Calculated properties

thermal ALD of Rh on Rh(111) from [RhCl(CO)2]2, then H2, doses: 10 Pa for 2 s then 100 Pa for 10 s, with 5 s purges
functional: a mean-field microkinetic model on r2SCAN+rVV10//rev-vdW-DF2 (worse than guessing on published processes)
remark: this model missed its lab check; the model has no sink for the precursor's carbon, so any that stays limits growth; the slab's lower magnetic state isn't used
lower limit of the ALD temperature window (scanned from 50 to 400 °C): 150 °C